r²SCAN+rVV10 gives the (331) facet of blue gold (AuIn2) a workfunction of 4.30 eV.
r2SCAN predicts that the (20-1) facet of RbZr5S8 (space group C2/m) has a workfunction of 2.79 eV.
r2SCAN gives the (001) facet of Cu5Al6 (space group Immm) a workfunction of 4.50 eV.
r2SCAN gives the (10-1) facet of Zr5Se2S4 (space group C2/m) a workfunction of 3.50 eV.